| formula | case | theory | remark | result |
|---|---|---|---|---|
| clean Ge(111)-2×2 with adatoms | reaction B(CH3)3(g) → B(CH3)2* + CH3* (dissociative adsorption; B(CH3)2 goes to the Ge rest atom and CH3 to the Ge adatom) at an adatom and the nearest rest atom (bare Ge and bare Ge), 1.66 nm² cell | r2SCAN+rVV10 | - | B-Ge internuclear distance across the new bond in the optimized product structure 2.08 Å; C-Ge internuclear distance across the new bond in the optimized product structure 1.97 Å |
| clean Si0.5Ge0.5(001)-(2×1) strained to Si (−2.0%) | reaction BH3(g) → BH2* + H* (dissociative adsorption; BH2 goes to the Ge atom and H to the Si atom) at the two atoms of one dimer (bare Si and bare Ge), surface cell area 2.36 nm² | r2SCAN+rVV10 | one random arrangement of the alloy; other bonds change too | B-Ge internuclear distance across the new bond in the optimized product structure 1.99 Å; H-Si internuclear distance across the new bond in the optimized product structure 1.50 Å |